Simulation summary

When In5AgS8 [F-43m] is calculated with PET-OMAD-S (machine-learned potential), the highest phonon frequency at q = 0 for the cell used in the calculation is 355.9 cm-1.
When chalcopyrite CuGaS2 [I-42d] (+1.5% biaxial strain in the (001) plane) is calculated with LDA, the energy difference ΔE with respect to the unstrained lattice is 2.737 meV per atom and the ⟨σ_∥⟩ (tension positive) is 1.616 GPa.
We ran r2SCAN on Cu3Au-type Ni3In (uniaxial ε_[110] = +2%, ε_⊥ = 0) and found that its mean distance to the closest neighbouring atom is 2.615 angstrom, its shortest bond length from Ni to its first coordination sphere is 2.615 angstrom and its longest Ni bond length in the first coordination shell is 2.668 angstrom.
When TiVGe [I4/mmm, No. 139] is calculated with HSE06, the E_f is -0.68 eV/atom.
When VFe4AlGe2 [R-3m, No. 166] (lattice fixed to that of VFe4AlSi2) is calculated with r2SCAN, the mean distance to the closest neighbouring atom is 2.389 angstrom and the average nearest-neighbor distance at the 8-coordinate Ge site is 2.402 angstrom.
We ran PBEsol on ZrLiSi [P-6m2, No. 187] and found that its E_f is -0.48 eV/atom.
When TaVC [Cm] is calculated with PBEsol, the density of states within about 0.2 eV of the Fermi energy is 0.482 states/eV per atom, the G_H is 136.5 GPa, the polycrystalline Young's modulus (Hill) is 350.2 GPa, the Poisson's ratio (Voigt–Reuss–Hill average) is 0.283, the polycrystalline longitudinal elastic wave velocity v_l is 6.378 km/s and the polycrystalline transverse sound velocity is 3.509 km/s.
We ran HSE06+D3(BJ) on orthorhombic Bi2Se3 and found that its calculated energy band gap is 1.40 eV. Experiment gives Bi2Se3 (tetradymite, R-3m) a band gap of 0.27 eV (298 K).
When Pd2RhIn3 [P-3m1, No. 164] is calculated with HSE06, the B_0 is 142 GPa.
When Cu2HgSnS2Te2 [Fmm2, No. 42] is calculated with PET-MAD-S 1.6 (machine-learned potential), the lowest q = 0 optical phonon frequency ν_opt (minus sign if imaginary) is 25.91 cm-1.
When CsLiMgO2 [C2/m, No. 12] is calculated with PBEsol, the volume per atom is 15.0 Å³ per atom.
When CuAgIn [Cc, No. 9] is calculated with BLYP (remark: doubtful: it includes the strain energy of another functional's geometry), the E_f is 0.13 eV/atom.
We ran r2SCAN on SrPbTeO6 [P312] (remark: without LO-TO splitting) and found that its highest optical phonon frequency at Γ is 674 cm-1.
When Ni6SnSb [P-6m2, No. 187] is calculated with PET-OMat-S (machine-learned potential), the G_H is 58.85 GPa, the polycrystalline Young's modulus (Hill) is 158.1 GPa, the highest phonon frequency at q = 0 for the cell used in the calculation is 259.2 cm-1, the ΔH_mix relative to Ni3Sn (P63/mmc) and Ni3Sb (P63/mmc) is -4.35 meV per atom, the Poisson's ratio (Voigt–Reuss–Hill average) is 0.343 and the polycrystalline longitudinal elastic wave velocity v_l is 5.082 km/s.
When Ca2HfTaN4 [P2/m, No. 10] is calculated with r2SCAN+rVV10, the volume per atom is 12.4 Å³ per atom.
When AgAl4 [R-3m, No. 166] is calculated with r2SCAN+SOC, the density of states within about 0.2 eV of the Fermi energy is 0.291 states/eV per atom.